Compound	Case	Method	Remark	Lower limit of log10 of the uptake rate on O-covered W over that on SiO2 (250 °C)	Lower limit of log10 of the uptake rate on O-covered W over that on SiO2 (350 °C)	Upper limit of log10 of the uptake rate on O-covered W over that on SiO2 (250 °C)	Upper limit of log10 of the uptake rate on O-covered W over that on SiO2 (350 °C)
W(110), with half a layer of O in threefold hollows (2×1) versus amorphous SiO2 with 4.1 OH per nm²	initial uptake of (cyclopentadienyl)tris(dimethylamido)hafnium with no inhibitor, precursor at 10 Pa	transition-state theory on optB88-vdW//r2SCAN+rVV10 (no better than guessing on published processes)	r2SCAN+rVV10 missed its lab check on sticking probabilities; first steps on ideal surfaces, not a film's selectivity; one patch of a glass that a learned potential made; the limits are for a further step that takes 1 s or no time; the slab has a lower form; this approach missed its lab check on selectivity; uptake on O-covered W may be too high	-5.0	-7.0	0.0	0.0